r2SCAN gives Rb2LaLuTe4 (P2/m) (remark: doubtful) an electron effective mass of 0.50 m₀.
r2SCAN gives Mg3Pb5S8 (R3m, no. 160) an electron effective mass of 0.77 m₀.
r2SCAN predicts that Ba2LaTaO6 (C2/m, no. 12) (under uniaxial strain of +1% in the [100] direction, other dimensions fixed) (remark: doubtful) has an electron effective mass of 0.76 m₀.
SOGGA11 predicts that YHfTaO6 (P-31c, no. 163) has an electron effective mass of 1.29 m₀.
HSE06 gives As3Cl14Br (I4/m, no. 87) an electron effective mass of 0.47 m₀.
LDA gives TiGeO4 (Cmmm, no. 65) an electron effective mass of 0.56 m₀.
EV93 gives C4Cl4S3 (P-1, no. 2) (1 GPa) an electron effective mass of 2.10 m₀.
HSE06 gives BaCaNH (P63mc) (-1.2% uniaxial strain along [0001]) an electron effective mass of 2.46 m₀.
PBEsol gives inverse spinel Mg2TiO4 (Imma, no. 74) (under biaxial strain of -1.5% in the (001) plane) an electron effective mass of 1.33 m₀.
LDA predicts that Cu4CdHgCl8 (Amm2) has an electron effective mass of 0.25 m₀.
HLE17 predicts that InAt (Fm-3m, no. 225) has an electron effective mass of 0.30 m₀.
PBEsol predicts that CuGaSe2 (P42/m, no. 84) has an electron effective mass of 0.55 m₀.
LDA predicts that Sr2NCl (R-3m) (on the lattice of Ca2NCl) has an electron effective mass of 0.43 m₀.
GLLB-SC gives Li8ZrSnO8 (Amm2, no. 38) an electron effective mass of 0.76 m₀.
r2SCAN+D3(BJ) gives CaS2C2O6F6 (R-3, no. 148) (under biaxial strain of +2.4% in the (0001) plane) an electron effective mass of 0.86 m₀.
PBEsol gives Al2Se3 (Imm2, no. 44) (remark: doubtful) an electron effective mass of 0.35 m₀.